DFT results

Ru(EtCp)2 adsorbed on hydroxylated α-Al2O3(0001), with 15.3 bridging OH per nm², non-dissociative adsorption, θ = 0.73 nm⁻²
functional: ωB97M-V//r²SCAN+rVV10
remark: not checked against measurements
adsorption energy, defined as E(adsorbate/surface) − E(surface) − E(free adsorbate): -1.13 eV